compound  space group  case  method  remark  result
zinc-blende gallium(III) arsenide  F-43m  substitutional K impurity at the Ga site (KGa)  r²SCAN with HSE06 band edges  further charges may be stable  emission FWHM at 300 K for hole capture in charge state -2 0.31 eV
orthorhombic F4MoO2Rb2  Ama2  Rb-site vacancy (VRb), at (0.25, 0.05, 0) on the 4b Wyckoff position  r²SCAN with HSE06 band edges  further charges may be stable  free-to-bound emission linewidth at 300 K (electron capture in charge state 0) 0.80 eV